Y₅Zn (P4/mmm, No. 123) / LDA / density of states within about 0.2 eV of the Fermi energy 1.223 states/eV per atom
Nb2WSi6 (C222) / PET-MAD-S 1.6 (machine-learned potential) / volume 14.0 A^3/atom
ZrMoSi₂ (P2₁/m, No. 11) / r²SCAN+SOC / E_f -0.55 eV per atom
Sc₂SiO₂ (I4/mmm, No. 139) / HSE06 / volume 15.7 A^3/atom
Cs2TiTeO6 (Fm-3m) / r2SCAN / photon energy at which the absorption coefficient reaches 10 μm⁻¹ 2.347 eV / R(589 nm) 25.58 % / imaginary part of the refractive index at 589 nm 0.212
Mg₃Hf₄Zr₂ (P-1, No. 2), under 2 GPa / r2SCAN / density of states within about 0.2 eV of the Fermi energy 0.494 states/eV per atom
ordered Sn₀.₅Ge₁.₅C (Cm, No. 8) / PBEsol / lowest ω_opt(Γ) (< 0 if imaginary) 68.85 cm-1
Rb₂Zn₂OSe₂ (C2/m, No. 12), +2% strain along the [100] axis, no transverse cell relaxation / r2SCAN / lowest ω_opt(Γ) (< 0 if imaginary) 67.00 cm-1 / mean electronic dielectric constant ε∞ 4.347 / directionally averaged long-wavelength refractive index 2.085
SrLa₂TiO₆ (R-3, No. 148) / PBEsol / static dielectric constant ε0 40.7
HfNb₂Mo₃ (Amm2, No. 38), cell parameters taken from TiNb₂Mo₃ / WC / density of states within about 0.2 eV of the Fermi energy 0.876 states/eV per atom
TiCu2Ga (P4/mmm) / WC (remark: doubtful: it includes the strain energy of another functional's geometry) / ΔE relative to Fm-3m 96.02 meV/atom
CaClI (C2/m, No. 12), -1.5% uniaxial deformation along [001] / r²SCAN+D3(BJ) / lowest ω_opt(Γ) (< 0 if imaginary) 43.47 cm-1